Within HSE06 hybrid DFT, Zr5C4O (space group R-3m) is found to have a calculated bandgap energy of 0.00 eV. Within Stillinger-Weber (force field), ordered Hg0.75Zn0.25S (space group Amm2) (in the Hg3ZnSe4 lattice) is found to have a ν_H of 0.279, a longitudinal wave speed c_L in a polycrystal of 3.708 km s⁻¹, a polycrystalline transverse sound velocity of 2.053 km s⁻¹ and a Debye characteristic temperature from elastic data of 227.8 K. MoPt4Ni4 (space group I4/mmm) was studied in PET-OMat-S (machine-learned potential), where its C44 equals 111.2 GPa, its ν_H equals 0.330, its longitudinal wave speed c_L in a polycrystal equals 4.677 km s⁻¹, its polycrystalline transverse sound velocity equals 2.356 km s⁻¹ and its Debye characteristic temperature from elastic data equals 329.3 K. quaternary Heusler MnFeCoGa (space group F-43m) ((001) in-plane biaxial strain of +1.5%) was studied in DFT (PBEsol), where its average volume per atom equals 11.2 Å³/atom. Within mBJ, ordered Cd0.75Hg0.25S (space group Amm2) ((010) in-plane biaxial strain of +1.5%) is found to have a lowest photon energy hν with α ≥ 10 μm⁻¹ of 3.053 eV, a R at 589 nm of 17.83 %, a real refractive index (589 nm) of 2.459, an extinction coefficient k at 589 nm of 0.072, a real refractive index (193 nm) of 2.133 and an extinction coefficient k at 193 nm of 1.141. Within EV93, InGaAl4Sb4As2 (space group Cm) is found to have a calculated minimum direct energy gap of 0.515 eV. Within DFT (PBEsol), PbSn2HgSe4 (space group Imma) (Imma order with 62% unlike pairs) is found to have an enthalpy of formation of -0.37 eV/atom. In6GaP7 (space group R3) was studied in HISS, where its average volume per atom equals 24.4 Å³/atom.